* B27 TiSi(001) surface, t_film = 10.0 Å: LDA work function 4.30 eV
* Y2CH2 in P-3m1: LDA (VWN) N(E) within ~0.4 eV of EF 0.193 states/eV per atom
* NbMoS2Se2 in #6: rVV10 N(E) within ~0.4 eV of EF 0.568 states/eV per atom
* NiPt(11-20) surface in #187, t_film = 9.4 Å: PBEsol avg. NN distance rNN 2.490 Å, slab thickness between the outermost nuclei 7.914 Å, min. internuclear distance 2.406 Å
* In6PAs5 in #3, Si-on-As substitution (Si_As) (site 3 of 3), on 1 of 10 sublattice sites: LDA ΔE_sub 1.39 eV
* Sn3V2O8 in #5, sheet, 3L: LDA+U ionization potential (IP) 5.80 eV
* CoNiB2 in #31: PET-OMat-S (machine-learned potential) shear modulus (VRH average) 121.8 GPa, E_Hill 318.7 GPa
* SnSb2Se2Te2 in #160: PET-OMat-S+D3(BJ) (machine-learned potential) (remark: without LO-TO splitting) top zone-centre optical mode 178 1/cm
* Ta3CN2(010) surface in #44, t_film = 4.5 Å: PBE N(E) within ~0.2 eV of EF 0.948 states/eV per atom
* AlNi5 in #12: MEAM (force field) enthalpy of mixing ΔH_mix with respect to pure Fm-3m aluminum and Fm-3m nickel -223.5 meV per atom
* AgZn in #166: LAK N(E) within ~0.4 eV of EF 0.256 states/eV per atom
* TiMo in Cmme: LDA atomic volume 15.4 Å3/atom